We ran r²SCAN+rVV10 with HSE06 band edges on I-42d CuInSe2(101) on I-42d ZnGeAs2(101), fit 2 (remark: this method missed its lab check) and found that its hole barrier from the film into the substrate is -0.59 eV and its electron barrier from the substrate into the film is -0.87 eV.
We ran r²SCAN+rVV10 with HSE06 band edges on Zn2SnO4(001) [spinel (100)]/CuAlTe2(001) and found that its hole barrier from the film into the substrate is -2.81 eV and its electron barrier from the substrate into the film is -2.11 eV.